[HISS] CmAs, slab cut parallel to the (001) plane, thickness ≈ 12 Å: density of states within about 0.2 eV of the Fermi level = 0.055 states/eV per atom, spin polarisation near the Fermi level = 94.21 %, largest spin moment on one atom = 6.838 μB
[PBEsol] InZnAgTe₃(010) surface (space group Cm), 4.5 Å thick layer: ionization energy = 5.10 eV
[r2SCAN] Al₃CoMn₂ (space group P4/mmm), Sn atom occupying an Al lattice site (Sn_Al) (12-fold site), 1-in-12 replacement: substitution energy = 1.14 eV
[r²SCAN+D3(BJ)] YSiTe₃ (space group P3̄1m), 2D form, 1-layer-thick film: electron affinity = 4.64 eV
[PBEsol] In₂AgAu₆Sb (space group Cm), neutral In vacancy (V_In) (10-fold site), cell size N_atoms = 30: density of states within about 0.4 eV of the Fermi level = 0.331 states/eV per atom
[PBEsol] Ga₈SiGe₃O₄ (space group C2): energy of formation = -0.58 eV/atom
[SOGGA] MnPdO4 (space group P-1), W substituting for Mn, 1 in 6: calculated gap between filled and empty levels = 0.000 eV
[PBEsol] Mg₂Hg₂SSe₃ (space group Cm): volume = 26.7 Å³/atom